Simulation summary

r²SCAN gives a (101̄0) slab of Ti₃GeC₂ MAX phase (remark: on (10−10), O next to Ti, H to C) a r2SCAN energy of H₂O fragments coadsorbed on neighboring sites of -1.28 eV. r²SCAN predicts that a (1 0 1) slab of YRu₂B₂ [Fddd] (remark: on (101), O next to Y, H to B and Ru) has a r2SCAN energy of H₂O fragments coadsorbed on neighboring sites of -2.46 eV. r²SCAN predicts that a (0 0 1) slab of Mg₂Zr [C2/m] (remark: on (001), O next to Mg, H to Zr) has a r2SCAN energy of H₂O fragments coadsorbed on neighboring sites of -2.72 eV. r²SCAN predicts that the (112) surface of DyRhGa5 [P4/mmm] (remark: on (112), next to Dy and Ga) has a r2SCAN energy of H₂O fragments coadsorbed on neighboring sites of -1.35 eV. r²SCAN predicts that a (1 3 0) slab of Hf₃AlN [Cmcm] (remark: on (130), O next to Hf, H to Al and Hf) has a r2SCAN energy of H₂O fragments coadsorbed on neighboring sites of -3.09 eV. r²SCAN predicts that a (1 0 0) slab of NbW₇ [P4/mmm] (remark: on the NbW3 side of (100), next to Nb and W) has a r2SCAN energy of H₂O fragments coadsorbed on neighboring sites of -2.39 eV. r²SCAN gives a (0 0 1) slab of LiZrGe [P4/nmm] (remark: on (001), O next to Li, H to Ge and Zr) a r2SCAN energy of H₂O fragments coadsorbed on neighboring sites of -1.67 eV. r²SCAN gives a (1 1 1) slab of Hf₂N [P4₂/mnm] (remark: on (111), O next to Hf, H to N) a r2SCAN energy of H₂O fragments coadsorbed on neighboring sites of -2.33 eV. r²SCAN gives a (3 1 0) slab of ordered W₀.₈Mo₀.₂ [I4/m] (remark: on (310), next to Mo and W) a r2SCAN energy of H₂O fragments coadsorbed on neighboring sites of -1.93 eV. r²SCAN predicts that a (0 0 1) slab of Ag₂Te₂S [C2/m] (remark: on (001), O next to Te, H to S) has a r2SCAN energy of H₂O fragments coadsorbed on neighboring sites of 0.75 eV. r²SCAN predicts that the (001) surface of Ti2TaTl [P4/mmm] (remark: on the Ti side of (001), O next to Ti, H to Ta and Ti) has a r2SCAN energy of H₂O fragments coadsorbed on neighboring sites of -2.92 eV. r²SCAN gives a (1 0 0) slab of Mn₅B₃ [I4/mcm] (remark: on the MnB side of (100), O next to Mn, H to B and Mn) a r2SCAN energy of H₂O fragments coadsorbed on neighboring sites of -1.21 eV. r²SCAN gives a (0 0 1) slab of Ta₄N₅ [I4/m] (remark: on (001), O next to Ta, H to N) a r2SCAN energy of H₂O fragments coadsorbed on neighboring sites of -1.29 eV. r²SCAN gives the (2-30) surface of Hf11N12 [P-1] (remark: on (2−30), O next to Hf, H to N) a r2SCAN energy of H₂O fragments coadsorbed on neighboring sites of -1.63 eV. r²SCAN predicts that a (2 2 1) slab of Hf₈C₃N₂ [C2/m] (remark: on (221), next to Hf) has a r2SCAN energy of H₂O fragments coadsorbed on neighboring sites of -2.90 eV. r²SCAN gives a (101̄4) slab of TiTaC₂ [R3̄m] (remark: on (10−14), O next to Ta, H to C) a r2SCAN energy of H₂O fragments coadsorbed on neighboring sites of -0.73 eV.